{"formula": "CuZn2AlSe4", "sg": "I-42m", "case": "Cu on Zn's site, in the growth that favours it most", "xc": "r²SCAN with HSE06 band edges", "charge-state +1 formation energy (EF at the VB maximum) [eV]": 1.01, "charge-state 0 formation energy (EF at the VB maximum) [eV]": 0.17, "charge-state -1 formation energy (EF at the VB maximum) [eV]": 1.03}
{"formula": "tetragonal Y₂CoGa₈ (1 0 1)", "sg": "P4/mmm", "case": "Ga termination above Y", "xc": "r2SCAN", "electron work function [eV]": 3.40}
{"formula": "monoclinic YWN₃", "sg": "P2₁/m", "case": "W-on-Y antisite", "xc": "r²SCAN with HSE06 band edges", "number of unpaired electrons in the +3 charge state": 0.00, "number of unpaired electrons in the +2 charge state": 1, "number of unpaired electrons in the 0 charge state": 1}
{"formula": "ordered ferroelectric HZO", "case": "migration of the Na interstitial, charge state +1", "xc": "RPA+ on HSE06's orbitals", "remark": "this method missed its lab check", "E_mig for diffusion along [1 0 0] [eV]": 2.16}
{"formula": "orthorhombic Nb₅Ge (0 1 0)", "sg": "Cmmm", "case": "NbGe termination above Nb", "xc": "r2SCAN", "electron work function [eV]": 3.91}
{"formula": "YPt2Si", "sg": "Pnma", "case": "(010) surface, ending in YSi over Pt and, on the other side, ending in Pt over Pt", "xc": "r2SCAN", "averaged surface energy E_surf [J m⁻²]": 1.85, "average tensile surface stress (τ11 + τ22)/2 [N/m]": 0.2}
{"formula": "orthorhombic Sr₆Pt(CN₂)₂N₃ (1 1 0)", "sg": "P2₁2₁2", "case": "Sr termination above N, Sr, N and 2 N, from the bulk band edges", "xc": "r2SCAN", "E_vac − E_VBM [eV]": 2.11}
{"formula": "tetragonal Cu₂AuPS₄ (0 0 1)", "sg": "I-42m", "case": "half a layer of Cu termination above 2 S, from the bulk band edges", "xc": "HSE06", "E_vac − E_VBM [eV]": 5.22}
{"formula": "orthorhombic Cd₄TeSe₃", "sg": "Pmm2", "case": "vacancy on the Se sublattice, site 2g at 0 0.26 0.78", "xc": "r²SCAN+rVV10 with HSE06 band edges", "remark": "further charges may be stable", "ε(+2/0) − Ev [eV]": 0.78, "Ec − ε(+2/0) [eV]": 0.50}
{"formula": "trigonal Bi₄SnTe₇ (0001)", "sg": "P-3m1", "case": "Te termination above Bi, Te and Bi, from the bulk band edges", "xc": "HSE06", "E_vac − E_VBM [eV]": 5.20}
{"formula": "Ti3NiAl2O", "sg": "Fd-3m", "case": "(110) surface, ending in Al over 2 Ti", "xc": "r2SCAN", "electron work function [eV]": 3.67}
{"formula": "Zn2NiO4", "sg": "Imma", "case": "(011) surface, ending in half a plane of Ni over Zn", "xc": "r2SCAN", "electron work function [eV]": 5.06}